First-principles data

Task: estimate the r2SCAN molecular dynamics result for the recoil ejection of GeCl from the surface of Cl/Ge(100)-(2×1) (two Cl per dimer, one on each atom) (single trajectory, recoil energy 6.496 eV, whole GeCl group kicked along the outward surface normal, 3 Ge–Ge bonds to the surface, group's Ge atom 2.03 Å below the topmost atom, 1.28 nm² cell, 0 K).
Answer: pull-back force on GeCl at 168.67 fs 0.71 eV/Å and pull-back force on GeCl at 213.33 fs 0.32 eV/Å